Computed values

formula & case & functional & computed band gap (at the transition state) [eV] \\
\hline
polar orthorhombic (Pca21) HfO2 with Al on 6.25% of the cation sites and W on 3.12% of the cation sites & stress-free, one quasi-random Hf29Al2WO64 cell, uniform polarization reversal with oxygen crossing the cation planes, through Pbcm & HSE06 on r2SCAN+rVV10 geometries & 4.09 \\